compound, symmetry, system, method, remark, result
4H-SiC, P6₃mc, interstitial tantalum atom, G0W0@r²SCAN + r²SCAN relaxation energies, "a lower state may be missing; spin-orbit coupling matters here, and is left out; less sure for a partly filled d or f shell; an unsure finite-size correction; the host's gap may be too narrow; not converged with the cell's size; not checked against measurements", (4+/3+) transition level above the valence band 0.35 eV; (3+/2+) triple donor level above the valence band 1.23 eV
gas-phase ion-pair formation e⁻ + Mo(MeCp)(CO)2 → Mo(CO)2⁺ + MeCp⁻ + e⁻, -, -, PBE0-D3(BJ)//ωB97X-D3(BJ), not checked against measurements, thermochemical reaction threshold ΔE(0 K) 9.80 eV
gas-phase reaction Te(NH2)2 → Te(NH2) + NH2, -, -, a collision-limit estimate on PBE0-D3(BJ), not checked against measurements, "log10 k_∞ (s⁻¹), upper bound, 200 °C -6.5; log10 k_∞ (s⁻¹), upper bound, 300 °C -2.2; log10 k_∞ (s⁻¹), upper bound, 400 °C 0.8"
crystalline Si₃Ge (P-4m2) with 2.5×10²⁰ cm⁻³ of B impurities at 2.08% Ge-site occupancy, -, "ordered alloy, neutral dopants in a periodic supercell, undoped r2SCAN lattice parameters, without SOC", TASK on r²SCAN geometries, not checked against measurements, "ΔE_V on doping (host-core aligned) 0.029 eV; spectral weight P_Km(k) of the valence band edge state 99 %; proportion of the VBM wavefunction residing on B 0.9 %; shift of the conduction band minimum on doping, referenced to the host atomic cores 0.027 eV; conduction-band-edge spectral weight after doping 99 %; B-projected weight of the conduction-band edge 0.2 %"
freestanding (210)-oriented antipolar Pbca HfO₂ thin film with a thickness of 5 cation layers, -, "indices based on a 10.0 × 5.2 × 5.0 Å unit cell, bare surfaces", one-shot HSE06 on r²SCAN+rVV10 orbitals and geometries, not checked against measurements; the k-mesh can miss a band edge, depth of the bulk conduction band minimum below the higher of the two surface vacuum levels 1.07 eV; E_vac − E_CBM(bulk) at the face with the lower vacuum level 0.98 eV
WC, P6̄m2, "randomly distributed S_C substitutional defects, C-site fraction 24%, overall site fraction 11.8/100", PBEsol, -, "r.m.s. atomic displacement √⟨u²⟩ relative to the lattice sites 0.10 angstrom; largest principal strain against the perfect crystal at equal volume (in any cell, uncertain by up to 2 points) 0.2 %"
amorphous InGaZnO4 with 6.9 OH per nm², -, "surface O atom (bonded to Zn and Ga, and to C of the adsorbate; 0.5 Å below the adsorbate-free surface's top heavy atom) beside intact adsorbed CO2, coverage 0.86 per nm²", HSE06 ΔSCF on r²SCAN+rVV10 geometries, "its lab check passed, but had no case like this; one small patch, and a learned potential made the glass; the surface is metastable, as it has a lower form; at best metastable, as a reacted form is lower; a bond of the surface opens", "E_B(O 1s) (adsorbate-free surface E_vac = 0, calibrated to one experimental line) 536.82 eV; O 1s binding energy shift relative to the substrate peak 2.28 eV"
pristine Mo(110) against hydroxylated m-ZrO₂(1̄11) carrying 4.5 μ-OH per nm², -, "initial uptake of MoCl5 after the inhibitor acetylacetone (enol) (100 Pa; a layer with a one-molecule gap in each cell wherever it stays), precursor pressure at the surface 10 Pa", transition-state theory on optB88-vdW//r²SCAN+rVV10 (no better than guessing on published processes), "r2SCAN+rVV10 missed its lab check on sticking probabilities; first steps on ideal surfaces, not a film's selectivity; the limits are for a further step that takes 1 s or no time; this approach missed its lab check on selectivity; uptake on Mo(110) may be too high; uptake on ZrO2 may be too high", minimum log10 ratio of the uptake rate on Mo(110) to that on ZrO₂ at 250 °C 0.0; minimum log10 ratio of the uptake rate on Mo(110) to that on ZrO₂ at 400 °C 0.0; minimum log10 ratio of the uptake rate on Mo(110) to that on ZrO₂ at 550 °C 0.0; upper limit of log10 of the uptake rate on Mo(110) over that on ZrO₂ at 250 °C 1.2; upper limit of log10 of the uptake rate on Mo(110) over that on ZrO₂ at 400 °C 3.3; upper limit of log10 of the uptake rate on Mo(110) over that on ZrO₂ at 550 °C 3.6